First-principles data

Formula, System, Theory, Remark, log10 of the forward rate constant from the adsorbed state (s⁻¹) at 250 °C
amorphous HfO2 with 6.7 OH per nm², "reaction C3H9Si* + H2O → C3H10OSi + H* at a full inhibitor layer of (diethylamino)trimethylsilane (bound by SiMe3(NEt2) + H* → SiC3H9* + C4H11N; 2.5 per nm²), 1.19 nm² cell, gas at 10 Pa", transition-state theory on HSE06-D3(BJ)//r2SCAN+rVV10, r2SCAN+rVV10 missed its lab check on layers' densities and losses; one patch of a glass that a learned potential made; with estimated vibrations, -7.1